First-principles data

TlNi2Se2 (I4/mmm) by DFT-r2SCAN -> mean Bader charge (Tl) 0.55 e, mean Bader charge (Ni) 0.36 e, mean Bader charge (Se) -0.64 e
tetragonal MnFe3Rh4 (P4/mmm, No. 123) by DFT-r2SCAN -> mean Bader charge (Mn) 0.80 e, mean Bader charge (Fe) 0.69 e, mean Bader charge (Rh) -0.72 e
rhombohedral hafnium ditelluride (R-3m, No. 166) by r²SCAN+rVV10 -> mean Bader charge (Hf) 1.82 e, mean Bader charge (Te) -0.91 e
triclinic C9H13F6N2O2PRu (P1, No. 1) by r²SCAN+rVV10 -> mean Bader charge (N) -1.11 e, mean Bader charge (H) 0.22 e, mean Bader charge (Ru) 1.08 e, mean Bader charge (C) 0.19 e, mean Bader charge (P) 3.99 e, mean Bader charge (O) -1.22 e
orthorhombic La2MnInSe5 (Cmc21, No. 36) by r²SCAN+rVV10 -> mean Bader charge (La) 1.83 e, mean Bader charge (Mn) 1.02 e, mean Bader charge (In) 0.84 e, mean Bader charge (Se) -1.11 e
orthorhombic ThV2O6(SeO3) (Pbcm, No. 57) by DFT-r2SCAN -> mean Bader charge (Th) 2.95 e, mean Bader charge (V) 2.31 e, mean Bader charge (Se) 2.14 e, mean Bader charge (O) -1.08 e
rhombohedral Tl3F4 (R-3m, No. 166) by DFT-r2SCAN -> mean Bader charge (Tl) 1.03 e, mean Bader charge (F) -0.77 e
Mg8AuGa2 (Immm) by DFT-r2SCAN -> mean Bader charge (Mg) 1.43 e, mean Bader charge (Au) -4.51 e, mean Bader charge (Ga) -3.48 e